First-principles data

compound  space group  system  theory  remark  result
α-cristobalite SiO$_{2}$ (101) with silanol number α$_{OH}$ = 4.9 nm⁻² (single silanols)  -  Ga atom (bonded to 3 Cl, and to O of the surface) of intact adsorbed GaCl3, θ = 0.61 nm⁻²  r2SCAN on r2SCAN+rVV10 geometries  -  net Bader charge of the gallium atom in the ground state 1.67 e; Ga Bader charge (core-hole state, incl. hole charge) 1.99 e; extra electrons in the adsorbate's Bader volumes with the core hole relative to the ground state (overestimate of charge transfer) 0.12
AlN  P6$_{3}$mc, hexagonal  ordered alloy with Cd substituting for 1 of 8 Al atoms, WZ structure, P3m1 Al$_{7}$CdN$_{8}$ cell, charge state q = 0, tension ∥ [0001], other σ$_{ij}$ = 0  PBEsol  not checked against measurements; earlier instabilities weren't tested; the crystal gives way abruptly  ideal tensile strength (first maximum of the true stress) 33.5 GPa; ε$_{eng}$ at peak tensile stress 14.4 %
Mo(cyclo[CCHCHCHCHCH]) adsorbed on Mo/Si-terminated tetragonal MoSi2(110)  -  -  optB88-vdW//rev-vdW-DF2  the same calculation in rev-vdW-DF2 missed its lab check  energy of formation from Mo(s), CH$_{4}$(g) and H$_{2}$(g) 6.46 eV
hexagonal GaN  P6$_{3}$mc, hexagonal  Si substituting for Ga at an a-type threading edge dislocation (TED), Burgers vector 1/3⟨11-20⟩, line along [0001], glide plane (1-100), core structure: 8 ring, one defect per 10.4 Å of line  HSE06 on r2SCAN geometries  not checked against measurements  ground-state charge of the core-segregated defect with E$_{F}$ at the middle of the band gap 1 e; most stable charge state in the bulk with the Fermi level at mid-gap 1 e; ε(+1/0) − E$_{VBM}$,bulk at the core 2.26 eV; ε(0/-1) − E$_{VBM}$,bulk at the core 2.32 eV
zb-GaN:Mg,Zr with Mg on 8.33% and Zr on 8.33% of cation sites  -  zero pressure, one Ga$_{40}$Mg$_{4}$Zr$_{4}$N$_{48}$ SQS  HSE06 on r2SCAN+rVV10 geometries  not checked against measurements  energy difference from the wurtzite phase, E − E$_{wurtzite}$ 25.1 meV per formula unit
initially bare bixbyite-type In$_{2}$O$_{3}$(111) after O → 2 Br exchange at 3.4 O sites per nm²  -  surface area of 1.78 nm² per cell  r2SCAN+rVV10  a rebuilt layer, which a real surface needn't reach  E$_{VBM}$ − E$_{vac}$ for the upper half of the slab -7.54 eV; LUMO level of the upper half of the slab relative to vacuum -4.73 eV
β-Si3N4(0001) with 6.0 F and 6.0 NH per nm², after adsorbing 1.3 HF per nm²  -  removal of one surface atom as NH3(g), 1.50 nm² cell  r2SCAN+rVV10  not checked against measurements; a rebuilt layer, which a real surface needn't reach; an upper bound  lowest removal energy found among the sites, with any ligands supplied by the surface 1.06 eV
2×1 reconstruction of the clean Si(001) surface  -  reaction SiH3CH3(g) → SiH2CH3* + H* (dissociative adsorption) at facing atoms of two dimer rows (bare Si and bare Si), A = 2.36 nm² per surface cell  HSE06-D3(BJ)//r2SCAN+rVV10  not checked against measurements  E$_{ads}$ before reaction (negative = bound) -0.74 eV
monoclinic YAl$_{3}$N$_{4}$  Cm, monoclinic  Ru atom occupying an Y lattice site, ordered alloy  r2SCAN  -  net atomic charge of Ru from Bader analysis, defect charge state +2 1.36 e; net atomic charge of Ru from Bader analysis, defect charge state +1 1.14 e; net atomic charge of Ru from Bader analysis, defect charge state 0 0.93 e
polar orthorhombic HfO$_{2}$  Pca2$_{1}$, orthorhombic  defect pair of a Mg atom occupying a Hf lattice site and a missing O atom, charge-state-specific ground-state geometry  r2SCAN  its two charges lie on unlike sites or axes; not checked against measurements  (−2/−1) level relative to the valence band maximum 3.83 eV; pressure coefficient of ε(-1/-2) − E$_{V}$ -8 meV/GPa; pressure coefficient of E$_{C}$ − ε(-1/-2) 19 meV/GPa
CoF⁺ + OH⁻ channel in the electron-impact ion-pair dissociation of gas-phase CoF(OH)  -  -  ωB97M-V//ωB97X-D3(BJ)  not checked against measurements  thermochemical threshold at 0 K 11.22 eV
O-vacancy defect near the interface of an amorphous Al$_{2}$O$_{3}$ film on amorphous InGaZn$_{4}$O$_{7}$  -  6.7 Å into the amorphous InGaZn4O7 from interface 2, total charge +1, reaction: H in the O vacancy → the vacancy + H on a nearby anion  HISS + transition-state theory with a kT/h prefactor  one path at one site in one model; not checked against measurements  log10 of the ZPE-corrected forward rate constant in s⁻¹ at 125 °C -8.5; log10 of the ZPE-corrected forward rate constant in s⁻¹ at 400 °C 0.5
cubic La$_{3}$AlC  Pm$\bar{3}$m, cubic  relaxed using the r2SCAN functional  PBEsol + Boltzmann transport with a constant mean free path  not checked against measurements  Δρ$_{⊥}$/ρ$_{0}$ (orbital, averaged over three axes, Bλ = 100 T·nm) 3.5 %; Δρ$_{⊥}$/ρ$_{0}$ (orbital, averaged over three axes, Bλ = 1000 T·nm) 71 %; orbital LMR at B × MFP = 100 T nm (mean of three axes) 1.6 %; orbital LMR at B × MFP = 1000 T nm (mean of three axes) 18 %
interfacial Cu in the Mo(110)/SiO$_{2}$(0001) coincidence interface (crystalline SiO$_{2}$, α-quartz structure, O-terminated)  -  solute at its lowest-energy site, one per 1.19 nm², with SiO$_{2}$ strained -0.9% and -4.3% to fit a 17:6 surface-cell match at 4.7° rotation  r2SCAN  an idealized interface, with no sites tried inside the SiO2; the partner has distorted  smallest Cu-Mo spacing around the Cu solute 2.50 Å; smallest Cu-O spacing around the Cu solute 3.26 Å; Cu solute charge from Bader analysis -0.29 e; site volume of the Cu solute from Voronoi tessellation 16.7 Å³
polar orthorhombic (Pca21) ZrO2  -  clamped to the polar phase's (111) plane at 0% biaxial strain, in its own lowest orientation  LDA  not checked against measurements  shortest pseudocubic lattice parameter 5.016 Å; intermediate axis length of the pseudocubic unit cell 5.030 Å; long-axis lattice parameter of the pseudocubic cell 5.214 Å
gaseous WO3  -  name: tungsten trioxide  ωB97X-D3(BJ)  -  harm. freq. (mode 1/6, ascending) 266 cm⁻¹; harm. freq. (mode 2/6, ascending) 345 cm⁻¹; harm. freq. (mode 3/6, ascending) 347 cm⁻¹; harm. freq. (mode 4/6, ascending) 985 cm⁻¹; harm. freq. (mode 5/6, ascending) 985 cm⁻¹; harm. freq. (mode 6/6, ascending) 1070 cm⁻¹
CH$_{3}$NCH$_{2}$* dissociation to CH$_{3}$NCH* + H* on the RhAl(110) surface exposing both Al and Rh  -  -  rev-vdW-DF2  this method missed its lab check  barrier height from the adsorbed reactant to the transition state 0.24 eV; saddle-point energy with respect to the gaseous reactant -1.09 eV
the gas-phase dissociation GaMe(NH2)⁺ → GaMe + NH2⁺  -  -  ωB97M-V//ωB97X-D3(BJ)  not checked against measurements  dissociation energy at 0 K 6.93 eV
cubic GaAs  F$\bar{4}$3m, cubic  Fe solute atom at an Ga lattice site, coherent TB on (111),, rotation twin boundary, defect charge 0, with respect to the same defect in the bulk  PBEsol on rescaled r2SCAN geometries (VASP)  not checked against measurements  site energy at 1.2 Å from the fault center toward the anion face (hexagonal stacking) -0.031 eV; E$_{site}$ at d = 2.0 Å from the fault center (cation-face side, cubic layer) -0.004 eV
amorphous In-Ga-Zn oxide (In:Ga:Zn = 5:1:6)  -  O atom (bonded to 3 In and 2 Zn; to 3 In and 1 Zn without the defect; 2.37 Å from the defect) at an O vacancy (charge 0; the missing O was bonded to 2 In and 2 Zn; nearest metals Zn at 2.1 Å, In at 2.3 Å, Zn at 2.3 Å, In at 2.5 Å and Zn at 2.9 Å)  r2SCAN  not checked against measurements; a learned potential made the glass; it may ionize in a larger cell; with the core hole its sign may differ  initial-state O 1s core-level shift (CLS) from the mean O binding energy in the defect-free film 0.04 eV; initial-state oxygen 1s core-electron binding energy minus that of the same atom without the defect 0.52 eV
wurtzite GaN with In on 16.7% of the cation sites  -  (0001) film at +2% biaxial strain, one quasi-random Ga40In8N48 cell  r2SCAN+rVV10  this method missed its lab check  ε$_{xx}$^∞ (x ⊥ c) 5.94; ε$_{zz}$^∞ (z ∥ c) 5.96
RuAl  Pm-3m  free-standing 0.78 nm thick (111) film, 9 atomic layers, both faces Al-terminated, with 6.5 F atoms/nm² adsorbed in an ordered layer on the top face, 300 K, current along [10-1], by projection on atomic spheres  r2SCAN  -  fraction of the ballistic conductance carried by layer 6 from the top (Ru) 14.8 %; fraction of the ballistic conductance carried by layer 7 from the top (Al) 1.0 %; fraction of the ballistic conductance carried by layer 8 from the top (Ru) 30.8 %; fraction of the ballistic conductance carried by layer 9 from the top (Al) 3.0 %
hexagonal La$_{2}$O$_{3}$  -  F atom occupying an O lattice site, charge 0, spin 1/2, on the O site with 6 La at a mean 2.73 Å, about C3v symmetry, nucleus: La with 7 O at 2.33 to 2.75 Å, 3.86 Å from the atom with the most spin, mean of 3 alike  DD-PBE0 on HSE06 geometries  this charge is never the stable one; the defect's images may have set the spin's place  atomic spin population (Voronoi partitioning) 0.006 electrons
gas-phase reaction LaCl$_{2}$(NCO)⁻ → LaCl$_{2}$⁻ + NCO  -  -  ωB97M-V//ωB97X-D3(BJ)  not checked against measurements  dissociation energy at 0 K 5.43 eV